| crystal | space group | case | functional | remark | substitution energy E_sub [eV] |
|---|---|---|---|---|---|
| Ca6S5 | C2/m | Sb substituting for S (site 3 of 3), 1 in 15 | PBEsol | - | 2.94 |
| Mg3Zn5Se4Te4 | Pm | Cd substituting for Zn (site 1 of 5), 1 in 10 | LDA | doubtful: it includes the strain energy of another functional's geometry | 0.14 |